[r2SCAN] NbVO5 (Cm, No. 8), -1.2% biaxial strain in the (001) plane: atomic volume = 13.0 Å³ per atom
[PBE] NbTiAlC (P3m1, No. 156) (remark: doubtful: it includes the strain energy of another functional's geometry): heat of formation = -0.67 eV/atom
[PBEsol] Rb2AgInBr6 (Fm-3m, No. 225) (remark: doubtful): Voigt–Reuss–Hill shear modulus = 8.24 GPa, VRH Young's modulus = 22.55 GPa, elastic constant C11 = 39.90 GPa, elastic constant C12 = 23.13 GPa, elastic constant C44 = 8.14 GPa, ν_H = 0.369
[SevenNet-l3i5 (machine-learned potential)] RuCoNi2 (Cc, No. 9), -1.2% uniaxial strain along [100]: atomic volume = 11.5 Å³ per atom
[PBE] ordered ZnSn0.5Ge0.5O3 (C2/m, No. 12), -2% uniaxial strain along [001]: conduction-band effective mass = 0.22 m_e
[WC] MnFePt6 (P4/mmm, No. 123): net magnetization = 1.09 μ_B/atom
[r2SCAN] InGaTe2, sheet (remark: without LO-TO splitting): top zone-centre optical mode = 244 cm-1
[PBE] NaAu7O4 (C2/m, No. 12): heat of formation = -0.17 eV/atom
[PBE] SnSe, 2D slab: ionization potential (IP) = 4.33 eV
[PBEsol] GeSi2 (I-4m2, No. 119): Voigt–Reuss–Hill shear modulus = 58.96 GPa, VRH Young's modulus = 143.8 GPa, elastic constant C11 = 172.0 GPa, elastic constant C12 = 28.90 GPa, elastic constant C13 = 55.94 GPa
[PBE+D3(BJ)] ordered W0.5Mo0.5SSe (Cm, No. 8), +1% biaxial strain in the (100) plane, other dimensions held: strain energy = 2.686 meV/atom, average in-plane stress (tensile positive) = 2.509 GPa
[PBE] MgCuPCl (Pmm2), +1.5% uniaxial strain along [100]: distance from P to its farthest first-shell neighbor = 2.504 Å, average transverse strain = -0.211 %